HSE06 hybrid DFT run on C (space group Fd-3m), Ru on C's site, charge +1, spin 1/2, about D2d symmetry, nucleus: C with 4 C at 1.53 to 1.54 Å, 5.05 Å from the atom with the most spin, mean of 4 alike finished: ¹³C hyperfine tensor eigenvalue with the smallest absolute value = 1.58 MHz, A(¹³C) principal value (second largest in magnitude) = 1.67 MHz, ¹³C hyperfine tensor eigenvalue with the largest absolute value = 2.86 MHz, core contribution to A_iso(¹³C) = -0.27 MHz
HSE06 hybrid DFT run on 4H-silicon carbide, Si_C-Si_C associate, 4H polytype, charge +1, spin 1/2, on the hexagonal site of C and the hexagonal site of C, about Cs symmetry, nucleus: C with 4 Si at 1.81 to 1.92 Å, 3.21 Å from the atom with the most spin finished: ¹³C hyperfine tensor eigenvalue with the smallest absolute value = -1.38 MHz, A(¹³C) principal value (second largest in magnitude) = -1.90 MHz, ¹³C hyperfine tensor eigenvalue with the largest absolute value = 6.41 MHz, core contribution to A_iso(¹³C) = -2.56 MHz